Calculated properties

| Crystal | Symmetry | Method | m_e* [mₑ] |
|---|---|---|---|
| cadmium mercury zinc telluride Cd2HgZn2Te5 | #119 | DFT-r2SCAN | 0.08 |
| Mg4SSe3 | Pmm2 | DFT-r2SCAN | 0.24 |